DFT results

compound & space group & theory & dimensionless Fröhlich coupling strength for electrons & Eb (electron polaron) [meV] & conduction-band polaron mass [m_e] & hole–LO-phonon Fröhlich coupling αh & E_bind of the hole polaron [meV] & hole polaron effective mass [m_e] \\
\hline
Al2C2Sr & P-3m1, No. 164 & r2SCAN & 0.666 & 40 & 0.43 & 0.888 & 53 & 0.96 \\